Formula  Case  Functional  Remark  Reaction enthalpy ΔH at T = 298 K [eV]
reaction Al(CH3)3(g) + 1/4 [CuCl]4(g) → Cu(s) + Al(CH3)2Cl(g) + CH3(g)  -  ωB97M-V with measured sublimation enthalpies  this method missed its lab check  0.56
reaction Ni(EtCp)2(g) + 14 HCOOH(g) → Ni(s) + 28 CO(g) + 23 H2(g)  -  ωB97M-V with measured sublimation enthalpies  this method missed its lab check  21.99
the reaction Mo(C6H6)2(g) → Mo(s) + C6H6(g) + 3 C2H2(g)  -  ωB97M(2) with measured sublimation enthalpies  the same calculation in ωB97M-V missed its lab check  5.15
the reaction Ru(CO)4(g) + Al(CH3)3(g) → RuAl(s) + 3/2 C2H6(g) + 4 CO(g)  -  CCSD(T) with measured sublimation enthalpies and rev-vdW-DF2's formation energy of the solid  -  -1.45
reaction 5 MoCl5(g) + 3/2 Si2Cl6(g) + 17 H2(g) → Mo5Si3(s) + 34 HCl(g)  -  ωB97M(2) with measured sublimation enthalpies and rev-vdW-DF2's formation energy of the solid  the same calculation in ωB97M-V missed its lab check  -0.08
overall reaction W(C6H6)2(g) + 18 CH3CH(CH3)OH(g) → W(s) + 18 CH3C(CH3)O(g) + 12 CH4(g)  -  ωB97M-V with measured sublimation enthalpies  this method missed its lab check  -3.40
the reaction 5 Al(CH3CH(CH2)CH3)3(g) + Ni(tmeda)Cl2(g) → NiAl3(s) + 2 AlCl(g) + 11 CH3C(CH2)CH3(g) + 6 CH3CCH(g) + C2H2(g) + 2 HCN(g) + 35/2 H2(g)  tmeda: tetramethylethylenediamine  ωB97M-V with measured sublimation enthalpies and rev-vdW-DF2's formation energy of the solid  this method missed its lab check  29.09
reaction Ti(C6H6)2(g) + 14 H2(g) + 2 SiH4(g) → TiSi2(s) + 12 CH4(g)  -  CCSD(T) with measured sublimation enthalpies and rev-vdW-DF2's formation energy of the solid  -  -13.28
reaction TaH3Cp2(g) + 2 SiH4(g) → TaSi2(s) + 5 C2H2(g) + 11/2 H2(g)  -  ωB97M-V with measured sublimation enthalpies and rev-vdW-DF2's formation energy of the solid  this method missed its lab check  8.86
the reaction Ru(acac)2(CO)2(g) → Ru(s) + 6 CH2CO(g) + H2(g)  acac: acetylacetonate  CCSD(T) with measured sublimation enthalpies  -  8.43
the reaction Co(tmeda)Cl2(g) + 5/3 Al(N(CH3)2)3(g) → CoAl(s) + 2/3 AlCl3(g) + 5 CH3NCH2(g) + 3/2 C2H4(g) + 2 HCN(g) + 9/2 H2(g) + CH4(g)  tmeda: tetramethylethylenediamine  ωB97M(2) with measured sublimation enthalpies and rev-vdW-DF2's formation energy of the solid  the same calculation in ωB97M-V missed its lab check  8.42
reaction 3 MoBr4(g) + SiHCl3(g) + 11/2 H2(g) → Mo3Si(s) + 3/2 Br2(g) + 9 HBr(g) + 3 HCl(g)  -  ωB97M-V with measured sublimation enthalpies and rev-vdW-DF2's formation energy of the solid  this method missed its lab check  1.69
reaction Ir(CH2CHCHCH2)Cp(g) + 1/2 CH3CH(CH3)OH(g) → Ir(s) + CpH(g) + CH2CHCHCH2(g) + 1/2 CH3C(CH3)O(g)  -  CCSD(T) with measured sublimation enthalpies  -  0.26